Task: estimate the CCSD(T)//ωB97X-D3(BJ) result for the gas-phase dissociative electron attachment e⁻ + GaMe(OAc) → Ga(OAc) + CH3⁻ (remark: not checked against measurements).
Answer: reaction threshold energy from thermochemistry at 0 K 1.00 eV

Task: estimate the ωB97M-V//ωB97X-D3(BJ) result for the gas-phase ion-pair formation e⁻ + 4-MeC6H4NH2 → C7H8N⁺ (SMILES Cc1ccc([NH])cc1) + H⁻ + e⁻ (parent molecule: 4-methylaniline) (remark: not checked against measurements).
Answer: reaction threshold energy from thermochemistry at 0 K 10.62 eV

Task: estimate the B2GP-PLYP-D3(BJ)//ωB97X-D3(BJ) result for the gas-phase dissociative electron attachment e⁻ + GaMe(NMe2) → GaMe + NMe2⁻ (remark: not checked against measurements).
Answer: reaction threshold energy from thermochemistry at 0 K 1.17 eV

Task: estimate the CCSD(T)//ωB97X-D3(BJ) result for the gas-phase dissociative electron attachment e⁻ + BCl2(SMe) → BCl2⁻ + SMe (remark: not checked against measurements).
Answer: reaction threshold energy from thermochemistry at 0 K 3.00 eV

Q: What does ωB97M-V//ωB97X-D3(BJ) give for the gas-phase dissociative electron attachment e⁻ + MnCpF → MnF + Cp⁻ (remark: not checked against measurements)?
A: The reaction threshold energy from thermochemistry at 0 K is 1.57 eV.

Task: estimate the PBE0-D3(BJ)//ωB97X-D3(BJ) result for the reaction Se(SH)2(g) + e⁻ → Se(SH)⁺(g) + SH(g) + 2e⁻ (remark: not checked against measurements; a ground state's spin is unsure).
Answer: reaction threshold energy from thermochemistry at 0 K 11.24 eV

Q: What does CCSD(T)//ωB97X-D3(BJ) give for the gas-phase dissociative ionization e⁻ + Si(O)H → SiH⁺ + O + 2 e⁻ (remark: not checked against measurements)?
A: The reaction threshold energy from thermochemistry at 0 K is 13.88 eV.

Q: What does B2GP-PLYP-D3(BJ)//ωB97X-D3(BJ) give for the gas-phase dissociative electron attachment e⁻ + AlH(NMe2)2 → AlH(NMe2)⁻ + NMe2 (remark: not checked against measurements)?
A: The reaction threshold energy from thermochemistry at 0 K is 2.97 eV.